First-principles data

We ran DFT (r2SCAN) on a (0 1 0)-oriented surface of Cu2MgSe3SiTe [Cm, monoclinic] (12.2 Å thick film) and found that its calculated electronic band gap is 1.88 eV.
We ran DFT (r2SCAN) on a neutral native Bi interstitial in elpasolite BiCl6Cs2Na (30-site supercell, all Δμ = 0 relative to the elemental phases) and found that its E_f is 3.97 eV.
When a (1 0 0)-oriented surface of Cs3O4Ta [I-42m, tetragonal] (6.1 Å thick film) is calculated with hybrid DFT (HSE06), the calculated min. direct gap is 3.962 eV.
When a (1 0 0)-oriented surface of CaO6SrTi2 [I-42m, tetragonal] (5.4 Å thick film) is calculated with DFT (PBEsol), the electron affinity χ is 2.39 eV.
We ran vdW-DF-C09 on Cu4LaRh2 [I4/mmm, tetragonal] and found that its DOS within ~0.4 eV of EF is 0.758 states/eV per atom.
We ran TASK on Ag substituting for Ni in Ta2NiAl3 [R-3m] (1 in 4) and found that its DOS within ~0.4 eV of EF is 0.407 states/eV per atom.
When neutral interstitial C in Fe3GaSi2 [P6/mmm, hexagonal] (36-site supercell, all Δμ = 0 relative to the elemental phases) is calculated with hybrid DFT (HSE06) (remark: doubtful: it includes the strain energy of another functional's geometry), the E_f is 2.81 eV.
We ran vdW-DF2 on a neutral Mo-on-Te antisite (site 3 of 3) in Mo2STe3 [P-6m2, hexagonal] (supercell size: 36 atoms) (remark: doubtful: the moment doesn't fit the electron count, so bands are partly filled on this k-mesh) and found that its cell spin magnetic moment is 1.127 μ_B and its largest single-site spin moment (m_max) is 0.596 μ_B.